Simulation summary

Calculations on rs-MgO ((111) film at 0% biaxial strain, space group Fm-3m) with r2SCAN+rVV10 (remark: not checked against measurements) yield a mean bond length of Mg of 2.093 Å, a shortest bond of Mg of 2.093 Å, an effective coordination number of Mg of 6, a largest displacement of Mg from its ideal site of 0.00 Å and a largest displacement of O from its ideal site of 0.00 Å.
Calculations on rutile-type TiO₂ with 1 substitutional Mg on the Ti sublattice and 1 vacancy on the O sublattice per 8-formula-unit cell ((001) film, biaxial strain ε = -2%, minimum-energy configuration among those sampled, Cm space group) with r2SCAN+rVV10 (remark: not checked against measurements) yield a mean bond length of Mg of 1.969 Å, a shortest bond of Mg of 1.937 Å, an effective coordination number of Mg of 4.9, a largest displacement of Mg from its ideal site of 0.14 Å, a mean bond length of Ti of 1.921 Å and a shortest bond of Ti of 1.755 Å.
With r2SCAN+rVV10, we obtain for w-MgSe with a 180° domain wall on (213̄0) (kinked IDB*, kink spacing 2½ cells, migrating by kink motion, -3% biaxial strain perpendicular to the polar axis) a mean bond length of Mg (inside a domain) of 2.540 Å, a mean bond length of Mg (at the wall) of 2.533 Å and a mean bond length of Mg (at the moving wall's transition state) of 2.527 Å.
Calculations on w-MgTe with a 180° domain wall on (213̄0) (kinked IDB*, kink spacing 2½ cells, migrating by kink motion, -3% biaxial strain perpendicular to the polar axis) with r2SCAN+rVV10 yield a mean bond length of Mg (inside a domain) of 2.759 Å, a mean bond length of Mg (at the wall) of 2.753 Å and a mean bond length of Mg (at the moving wall's transition state) of 2.747 Å.
With r2SCAN+rVV10, we obtain for rock-salt MgO with 4 Sr for Mg in 16 formula units (one quasi-random cell, stress-free, space group P1) (remark: not checked against measurements) a mean bond length of Mg of 2.156 Å, a shortest bond of Mg of 1.991 Å, an effective coordination number of Mg of 5.4, a largest displacement of Mg from its ideal site of 0.27 Å, a mean bond length of Sr of 2.391 Å and a shortest bond of Sr of 2.240 Å.
With r2SCAN+rVV10, we obtain for w-MgS with a 180° domain wall on (314̄0) (kinked IDB*, kink spacing 3½ cells, migrating by kink motion, -3% biaxial strain perpendicular to the polar axis) a mean bond length of Mg (inside a domain) of 2.419 Å, a mean bond length of Mg (at the wall) of 2.412 Å and a mean bond length of Mg (at the moving wall's transition state) of 2.409 Å.
Calculations on B1 MgO with 1 substitutional Ba on the Mg sublattice per 16-formula-unit supercell (stress-free, space group Im-3m) with r2SCAN+rVV10 (remark: not checked against measurements) yield a mean bond length of Mg of 2.130 Å, a shortest bond of Mg of 1.918 Å, an effective coordination number of Mg of 5.8, a largest displacement of Mg from its ideal site of 0.08 Å, a mean bond length of Ba of 2.397 Å and a shortest bond of Ba of 2.397 Å.
Calculations on rs-MgO (pseudomorphic (001) layer on VN, I4/mmm symmetry) with r2SCAN+rVV10 (remark: not checked against measurements) yield a mean bond length of Mg of 2.069 Å, a shortest bond of Mg of 2.048 Å, an effective coordination number of Mg of 5.9, a largest displacement of Mg from its ideal site of 0.00 Å and a largest displacement of O from its ideal site of 0.00 Å.
With r2SCAN+rVV10, we obtain for a (111) rs-MgO/rs-BeO SL (4/2 cation-layer sequence, zero stress, sp. gr. P1) (remark: not checked against measurements; the rock-salt cell is partly reconstructed; functionals give different space groups) a mean bond length of Mg of 2.079 Å, a shortest bond of Mg of 1.916 Å, an effective coordination number of Mg of 5.7, a largest displacement of Mg from its ideal site of 0.50 Å, a mean bond length of Be of 1.637 Å and a shortest bond of Be of 1.467 Å.
With r2SCAN+rVV10, we obtain for a (001) rs-MgO/rs-BeO SL (2 and 1 cation planes in turn, stress-free, space group Cc) (remark: not checked against measurements; the rock-salt cell is probably only metastable; functionals give different forms of the rock-salt cell; functionals give different space groups) a mean bond length of Mg of 2.079 Å, a shortest bond of Mg of 1.992 Å, an effective coordination number of Mg of 5.7, a largest displacement of Mg from its ideal site of 0.21 Å, a mean bond length of Be of 1.581 Å and a shortest bond of Be of 1.549 Å.
Calculations on B1 MgO with 1 substitutional Be on the Mg sublattice per 16-formula-unit supercell (Cm phase under +1% (001) epitaxial strain) with r2SCAN+rVV10 (remark: not checked against measurements) yield a mean bond length of Mg of 2.095 Å, a shortest bond of Mg of 2.025 Å, an effective coordination number of Mg of 5.9, a largest displacement of Mg from its ideal site of 0.09 Å, a mean bond length of Be of 1.664 Å and a shortest bond of Be of 1.663 Å.
With r2SCAN+rVV10, we obtain for a (111) rs-MgO/rs-CaO SL (layers alternately 1 and 1 cation planes thick, unstressed cell, SG R3̄m) (remark: not checked against measurements) a mean bond length of Mg of 2.174 Å, a shortest bond of Mg of 2.174 Å, an effective coordination number of Mg of 6, a largest displacement of Mg from its ideal site of 0.00 Å, a mean bond length of Ca of 2.324 Å and a shortest bond of Ca of 2.324 Å.
With r2SCAN+rVV10, we obtain for wurtzite MgO with 3 Be for Mg in 16 formula units (one special quasirandom structure, stress-free, space group P1) (remark: not checked against measurements; the wurtzite cell's phonons weren't tested) a mean bond length of Mg of 2.013 Å, an effective coordination number of Mg of 4.7, a mean bond length of Be of 1.647 Å and an effective coordination number of Be of 3.3.